formula & system & theory & remark & result \\
\hline
clean AlN(10-10) surface & ordered monolayer of C6H6O (R-OH → RO* + H*, R = phenyl, H* on a surface anion), coverage 3.24 molecules nm⁻², 1 per surface cell & rev-vdW-DF2 & - & average number of bonds to the surface 1 per molecule; O–Al adsorption bond length (O of the molecule, Al of the surface) 1.79 Å \\
clean NiAl(110) surface & ordered monolayer of the phosphonic acid C7H9O3P (R-PO(OH)2 → RPO3H* + ½ H2, R = benzyl), coverage 4.33 molecules nm⁻², 2 per surface cell & rev-vdW-DF2 & - & average number of bonds to the surface 2 per molecule; mean bond length between adsorbate O and surface Al 1.91 Å \\
clean rutile TiO₂(110) slab & ordered monolayer of the thiol C2H6S (R-SH → RS* + H*, R = ethyl, H* on a surface anion), coverage 5.23 molecules nm⁻², 2 per surface cell & rev-vdW-DF2 & sensitive to the slab's thickness; not every molecule is bonded to the surface; protons moved, so the layer isn't quite the equation's product & average number of bonds to the surface 0.5 per molecule; S–Ti adsorption bond length (S of the molecule, Ti of the surface) 2.39 Å \\
adsorbate-free Ni(111) surface & ordered monolayer of the phosphonic acid C6H7O3P (R-PO(OH)2 → RPO3* + H2, R = phenyl), coverage 4.81 molecules nm⁻², 2 per surface cell & rev-vdW-DF2 & - & average number of bonds to the surface 4 per molecule; mean bond length between adsorbate O and surface Ni 1.99 Å \\
adsorbate-free hexagonal-phase La₂O₃(0001) & ordered monolayer of the amine C6H7N (R-NH2 → RNH2*, R = phenyl), coverage 2.99 molecules nm⁻², 2 per surface cell & rev-vdW-DF2 & - & average number of bonds to the surface 1 per molecule; mean bond length between adsorbate N and surface La 2.83 Å \\
bare Cu(100) & ordered monolayer of the thiol C6HF5S (R-SH → RS* + ½ H2, R = pentafluorophenyl), 3.94 molecules per nm², 2 per cell & rev-vdW-DF2 & without the metal adatoms that real thiolates bind & average number of bonds to the surface 4 per molecule; mean bond length between adsorbate S and surface Cu 2.34 Å \\